Within r2SCAN+rVV10, a free-standing (111) film of 6 cation layers cut from polar orthorhombic (Pca21) HfO2 (polar axis c, with 1 × (OH⁻ added on the positive face and H⁺ added on the negative face), doped with 2 Gd for Hf and 1 O vacancy per 45 Å² cell, dopants in the outermost cation layer at the polarization's positive face) (remark: this method missed its lab check; includes a lasting rearrangement of the host; the doped film is only metastable with the dopants in the middle) is found to have a ΔE_seg with respect to the film centre (negative favours segregation) of -1.312 eV per Gd.